DFT results

hydroxylated α-cristobalite SiO2(101) (single silanols, 4.9 OH/nm²), Se atom (in C6H17HfN2Se; bonded to H and Hf; accepting an H bond from O) of the adsorbed product of the step O-Hf(NEtMe)3* + H2Se → O-Hf(NEtMe)2(SeH)* + HNEtMe (earlier: Hf(NEtMe)4 binds at O-H and loses NEtMe as HNEtMe), coverage 0.61 per nm² | HSE06 ΔSCF on r²SCAN+rVV10 geometries (remark: not checked against measurements; the product may have lower forms) | core-level Se 3d5/2 binding-energy shift (relative to Se bonded to 2 H in gaseous H2Se) -2.47 eV